Calculated properties

β-carborundum, Sr$_{C}$, charge +4 by HSE06 (remark: from a small supercell, whose images affect the defect strongly; rough, as an atom is too loosely held to be harmonic) → onsite force constant Φ$_{ii}$ of the strontium atom along any direction 6.9 eV/Å²